formula & space group & system & functional & remark & result \\
\hline
Rb$_2$MnCu$_2$Te$_4$ (rubidium manganese copper telluride) & - & (110)-oriented film, about 8 Å thick (on the ordered crystal's own axes), with Se for the outermost Te & HSE06 & - & largest local magnetic moment (spin contribution) 3.819 Bohr magnetons \\
In2GaP3 & Pmm2 & neutral In-on-P antisite (site 1 of 4), 24-atom cell, from the pure elements & WC & doubtful: it includes the strain energy of another functional's geometry & formation energy E$_f$ 2.6 eV \\
Y-Cu-Zn compound Y$_3$Cu$_2$Zn$_4$ & C2/m & (0 0 1) surface, 15.1 Å film & r²SCAN+SOC & - & density of states N(E) averaged over approximately E$_F$ ± 0.2 eV 0.792 states/eV per atom \\
MgCu$_2$SiTe$_2$S$_2$ & Pmn2$_1$ & - & HSE06 & - & theoretical bandgap 1.5 eV \\